DFT results

1. MoS2Se2Ta (P-6m2): RPBE density of states within about 0.2 eV of the Fermi energy 0.439 states/eV per atom
2. Fe4Rh (R-3m): WC density of states within about 0.2 eV of the Fermi energy 1.393 states/eV per atom, spin polarization around the Fermi energy 2.28 %, largest single-site spin moment (m_max) 2.517 Bohr magnetons
3. L12 Co3Nb, at 7.5 GPa: r²SCAN density of states within about 0.2 eV of the Fermi energy 0.750 states/eV per atom, ⟨v_F⟩ 3.039 10⁵ m/s
4. N2NbZr (P4/mmm), +3.6% biaxial strain in the (001) plane: AM05 density of states within about 0.2 eV of the Fermi energy 0.489 states/eV per atom
5. Hf3N2 (R3m), +1.5% biaxial strain in the (0001) plane: r²SCAN density of states within about 0.2 eV of the Fermi energy 0.533 states/eV per atom
6. Fe3MnNi3Pd (P4mm), -0.5% uniaxial strain along [110]: GGA-PBE density of states within about 0.2 eV of the Fermi energy 0.755 states/eV per atom, spin polarization around the Fermi energy -51.91 %, largest single-site spin moment (m_max) 3.470 Bohr magnetons, total energy per atom referenced to zero strain 0.128 meV per atom, uniaxial stress σ (positive in tension) -0.596 GPa
7. AsHg2In (P63/mmc), at 2 GPa: LDA (remark: doubtful) density of states within about 0.2 eV of the Fermi energy 0.250 states/eV per atom
8. C3NbTaV (P3m1): LDA (VWN) density of states within about 0.2 eV of the Fermi energy 0.412 states/eV per atom
9. HfN5Nb2Zr2 (I4mm), at 10 GPa: GGA-PBEsol density of states within about 0.2 eV of the Fermi energy 0.329 states/eV per atom
10. FeO2Zn (P4/mmm): rev-vdW-DF2 density of states within about 0.2 eV of the Fermi energy 0.515 states/eV per atom, ⟨v_F⟩ 3.653 10⁵ m/s, spin polarization around the Fermi energy -59.12 %, largest single-site spin moment (m_max) 2.676 Bohr magnetons
11. PbTiN2 (R-3m), at 4 GPa: LDA density of states within about 0.2 eV of the Fermi energy 0.131 states/eV per atom
12. IrScSi3 (I4mm), +4.5% uniaxial strain along [110]: GGA-PBEsol density of states within about 0.2 eV of the Fermi energy 0.326 states/eV per atom, total energy per atom referenced to zero strain 9.024 meV per atom, uniaxial stress σ (positive in tension) 4.099 GPa